- 4Hb-TaSe2 in P63/mmc, Sc substituting for Ta (site 1 of 2), 1 in 16: HSE06+D3(BJ) (remark: doubtful: the cells may differ in a second way, such as a distortion that only some of them made, so their differences needn't come from the stated change) density of states within about 0.4 eV of the Fermi level 0.360 states/eV per atom
- TiIrRh in P2/c: hybrid DFT (HSE06) density of states within about 0.4 eV of the Fermi level 0.443 states/eV per atom
- Heusler AlCu$_2$Ti, substitutional iron impurity at the titanium site (FeTi), 1/8 substitution: OFR2 density of states within about 0.4 eV of the Fermi level 0.434 states/eV per atom, spin polarisation near the Fermi level -0.27 %, net spin moment of the cell 4.36 μB, largest spin moment on one atom 2.867 μB
- CoN$_4$Ti$_{12}$Zn$_{11}$ in R$\bar{3}$m: r²SCAN+rVV10 density of states within about 0.4 eV of the Fermi level 0.686 states/eV per atom
- Al$_4$Mo$_2$Sc in I4/mmm: DFT (r2SCAN) density of states within about 0.4 eV of the Fermi level 0.451 states/eV per atom
- ScYZn$_6$ in P4/mmm: r²SCAN+SOC density of states within about 0.4 eV of the Fermi level 0.282 states/eV per atom
- Ta2W3C5 in Cm: rev-vdW-DF2 density of states within about 0.4 eV of the Fermi level 0.503 states/eV per atom
- CaIn$_2$LaNi$_4$ in Pmm2, neutral calcium vacancy defect (VCa), 32 atoms per supercell: BEEF-vdW density of states within about 0.4 eV of the Fermi level 0.801 states/eV per atom
- LaPdTl in P31m, substitutional lead impurity at the thallium site (PbTl), 1/9 substitution: DFT (PBEsol) density of states within about 0.4 eV of the Fermi level 0.624 states/eV per atom
- MoTa$_2$W in Fm$\bar{3}$m, neutral tungsten vacancy defect (VW), 32 atoms per supercell: DFT (PBEsol) density of states within about 0.4 eV of the Fermi level 0.765 states/eV per atom
- CuMn$_2$Sn$_2$ in P2/c: DFT (PBEsol) density of states within about 0.4 eV of the Fermi level 0.622 states/eV per atom, spin polarisation near the Fermi level -4.83 %, largest spin moment on one atom 2.466 μB
- Fe6Co5Pt in P-3m1, Ru substituting for Fe (next to 8 Co and 6 Fe), 1 in 18: r²SCAN-L density of states within about 0.4 eV of the Fermi level 0.793 states/eV per atom, spin polarisation near the Fermi level -65.10 %, net spin moment of the cell 78.58 μB, largest spin moment on one atom 2.904 μB
- Ga$_2$Ru$_2$Sc in P4/mbm, neutral scandium on the gallium site (ScGa), 30 atoms per supercell: r²SCAN+SOC density of states within about 0.4 eV of the Fermi level 0.413 states/eV per atom
- ζ-Cu$_{10}$Sn$_3$ in P6$_3$/m, substitutional gold impurity at the copper site (AuCu) (site 1 of 4), 1/20 substitution: r²SCAN-L density of states within about 0.4 eV of the Fermi level 0.229 states/eV per atom
- GaLa$_2$Rh$_4$Sn$_3$ in P$\bar{4}$m2, neutral rhodium vacancy defect (VRh) (site 2 of 3), 30 atoms per supercell: hybrid DFT (HSE06) density of states within about 0.4 eV of the Fermi level 0.486 states/eV per atom
- Pt2CoNiAl6 in Pm: hybrid DFT (HSE06) density of states within about 0.4 eV of the Fermi level 0.238 states/eV per atom